First-principles data

HSE06-D3(BJ)//r2SCAN+rVV10 run on AlOF in amorphous form, ligand transfer F* + SiCl(CH3)3 → Cl* + SiF(CH3)3, which hands Cl to a top Al atom (originally bonded to 4 F and 2 O), surface area of 1.39 nm² per cell (remark: not checked against measurements; one site of one small amorphous model; the starting site has a lower form) finished: energy of the most strongly bound state found relative to the separated reactants = -1.55 eV, ΔEr from the lowest-energy bound state found to the separated products = 1.44 eV
RPBE//r2SCAN+rVV10 run on Si(100)-(2×1):Cl with one Cl on each dimer atom, etch step Cl(g) → Cl (on its neighbour Si), with the surface's Si-Si parted (the first reaction of Cl• near the Si-Si dimer bond of (*O)(*Si)(*SiCl)SiCl; O inserted in one of its back bonds), surface area of 1.18 nm² per cell (remark: not checked against measurements; without the halogen atom's spin-orbit coupling) finished: product energy with respect to the separated reactants = -0.78 eV
PBE0-D3(BJ)//ωB97X-D3(BJ) run on gas-phase reaction MoOCl4 + Si(OH)3(Si(OH)3) → MoO(Si(OH)3)Cl3 + SiCl(OH)3, second reactant: a molecular model of an oxygen vacancy, which is an Si-Si bond; surface modeled: silica (remark: not checked against measurements; a species has a lower, rearranged form) finished: enthalpy change from reactants to products at 298 K = -88.9 kJ/mol
r2SCAN+rVV10 run on Hf(NEtMe)4 adsorbed on bare hexagonal La2O3(0001), undissociated, 0.83 molecules/nm² finished: distortion energy of the surface on adsorption = 0.44 eV, adsorbate preparation energy = 1.44 eV, adsorbate-surface interaction energy E_int at the adsorbed geometry = -4.51 eV, E_ads,nl (nonlocal dispersion part of the adsorption energy) = -1.23 eV